{"compound": "Ca8Fe3N8", "space_group": "C2/m, #12", "method": "r²SCAN", "shear modulus [GPa]": 48, "Young's modulus [GPa]": 122}
{"compound": "WAl4", "space_group": "Cm, #8", "method": "r²SCAN", "shear modulus [GPa]": 84, "Young's modulus [GPa]": 207}